Calculated properties

alpha-aluminum fluoride, B interstitial by r2SCAN => shortest B–F bond length, q = +3 1.36 angstrom, shortest B–F bond length, q = +1 1.46 angstrom, shortest B–F bond length, q = 0 1.29 angstrom, shortest B–F bond length, q = -1 1.37 angstrom